Simulation summary

Sn2SSeTe2 in P3m1
functional: HSEsol
N(E) within ~0.2 eV of EF: 0.229 states/eV per atom

K2TlCl3 in Immm, +1% biaxial strain in the (100) plane
functional: HSE06+BSE
remark: doubtful: the k-points may have missed a band edge, or a crossing of bands
Eb^exc of the direct-exciton ground state: 1.232 eV
lowest dipole-allowed exciton energy: 3.708 eV
BSE refractive index at 589 nm: 1.989

CuV2S4 in Imm2, P = 20 GPa
functional: r2SCAN+D3(BJ)-ATM
N(E) within ~0.2 eV of EF: 0.572 states/eV per atom

MgZr3As in Pm-3m
functional: MS2
theoretical bandgap energy: 0.00 eV

CdNaCsO2 in C2/m
functional: MACE-MPA-0 (machine-learned potential)
min. optical phonon freq. at Γ (imag. as negative): 16.59 cm-1

MnSn2Te4 in C2/m
functional: r²SCAN
net magnetic moment μ: 0.57 μ_B/atom

Na2PbGeSe4 in Cm
functional: BLYP
remark: doubtful: it includes the strain energy of another functional's geometry
formation energy per atom: -0.69 eV per atom

BaAu2AgZn2 in P-3m1
functional: mBEEF
remark: doubtful: it includes the strain energy of another functional's geometry
formation energy per atom: -0.49 eV per atom

NiPt5Co2 in I4/mmm
functional: vdW-DF-cx
net magnetic moment μ: 0.79 μ_B/atom

AlPd2Ta in P4/mmm, +2% equibiaxial strain in (001)
functional: HSE
theoretical bandgap energy: 0.00 eV

PtScP in F-43m
functional: LAK
formation energy per atom: -1.16 eV per atom

Si3C in P-3m1, under uniaxial strain of +1% in the [11-20] direction
functional: GFN1-xTB (tight binding)
min. optical phonon freq. at Γ (imag. as negative): 57.13 cm-1

hexagonal ZrO in P-62m, +0.8% uniaxial strain along [1-100]
functional: GGA-PBEsol
min. optical phonon freq. at Γ (imag. as negative): 189.3 cm-1

Y2Ge in R-3m
functional: LDA
N(E) within ~0.2 eV of EF: 1.204 states/eV per atom
average electron speed at the Fermi level: 2.253 10⁵ m/s

Al3CuRu2 in Cmmm
functional: HSE
N(E) within ~0.2 eV of EF: 0.224 states/eV per atom

In2SbPS6 in Pmn21
functional: r²SCAN
electron effective mass m*: 0.56 m₀